Calculated properties

Within RPBE, spinel cadmium chromite is found to have a highest zone-centre mode frequency (LO/TO splitting included) of 626 cm^-1.